Calculated properties

single-silanol-terminated (101) surface of α-cristobalite SiO$_2$ with a hydroxyl density of 4.9 nm⁻², etch step (*O)2Si(OH)2 + HF(g) → (*O)SiF(OH)2 + *OH (HF breaking the Si-O back bond; once the site has reacted with 1 H2O), simulation cell of 1.63 nm² by r2SCAN+rVV10 (remark: this method missed its lab check on barriers) → activation energy from the adsorbed state 1.37 eV, transition-state energy relative to the separated reactants 0.69 eV, reverse activation energy 1.16 eV
hydrogen-covered silicon (001)-2×1 surface containing nonrebonded SB steps, reaction Si3H8(g) + H* → SiH3* + Si2H6(g) (exchange with a surface group; the molecule's Si atom gives one of its own H atoms to the leaving group, and takes the surface's) at a surface Si atom at a step's edge, A = 4.73 nm² per surface cell by ωB97M-V//r2SCAN+rVV10 (remark: not checked against measurements) → activation energy from the adsorbed state 1.67 eV, transition-state energy relative to the separated reactants 1.18 eV, backward barrier from the adsorbed products 1.67 eV, max(E$_j$ − E$_i$) over all states i and later states j of the reaction path, including the desorbed state 1.74 eV